Calculated properties

When the (110) surface of chalcopyrite-ordered Ga₂SbAs is calculated with r²SCAN+rVV10, the ionization potential (IP) is 4.93 eV.
When tetragonal lithium yttrium tantalum oxide Li₂YTa₂O₇ (No. 139) is calculated with G0W0 from r²SCAN, the quasiparticle band narrowing at the Fermi energy (G₀W₀ on top of r²SCAN) is -4 %, the occupied band width W_occ (G0W0 starting from r²SCAN) is 1.69 eV and the G0W0 quasiparticle weight at the Fermi level (r2SCAN starting point) is 0.603.
When orthorhombic intermetallic MgPd₂In₃ (No. 63) is calculated with r2SCAN, the E_form is -0.51 eV per atom.
We ran r²SCAN with the coupling to phonons on orthorhombic samarium silver arsenide SmAgAs₂ (No. 62) and found that its r2SCAN electronic specific heat coefficient γ, including any spin-orbit correction is 1.31 mJ/(mol K²).